crystal; space group; system; theory; remark; magnetic moment [μB/atom]
half-Heusler NiTmSb; -; -; HISS; -; 0.64
Ni₂PdCo₃ (112̄0); #156; 7.6 Å thick film; SOGGA; -; 1.17
Pd₄FeZr; #216; -; DFT-PBEsol; -; 0.53
MnCo5Ga2; I4/mmm; -; hybrid DFT (HSE06); -; 1.41
CrPd2Ag; P4/mmm; -; DFT (r2SCAN); -; 0.94
Fe6Ga; R-3m; (0001) surface, 11.4 Å film; DFT (r2SCAN); -; 2.30
Pd₈Fe₂Cr (100); #12; 13.2 Å thick film; DFT (r2SCAN); not the ground state; 1.15
CuNaF₃; #62; -; SOGGA; -; 0.00